Calculated properties

- gas-phase reaction between SiH$_{4}$ and SiH$_{2}$ yielding the insertion product Si$_{2}$H$_{6}$: PBE0-D3(BJ)//ωB97X-D3(BJ) ΔH$_{rxn}$ at 298 K -247.2 kJ mol⁻¹
- gas-phase reaction MoEt5 → MoHEt4 + C2H4: ωB97M(2)//PBE0-D3(BJ) (remark: not checked against measurements) enthalpy of reaction at 298 K 86.1 kJ mol⁻¹
- the gas-phase ligand exchange Ti(CH3)Cl3 + Al(CH3)3 → Ti(CH3)2Cl2 + Al(CH3)2Cl: CCSD(T)//ωB97X-D3(BJ) (remark: not checked against measurements) ΔH$_{rxn}$ at 298 K 4.8 kJ mol⁻¹
- gas-phase protolysis Al(CH3CH(CH3)O)(CH3)2 + HCl → Al(CH3)2Cl + CH3CH(CH3)OH: CCSD(T)//ωB97X-D3(BJ) ΔH$_{rxn}$ at 298 K -25.1 kJ mol⁻¹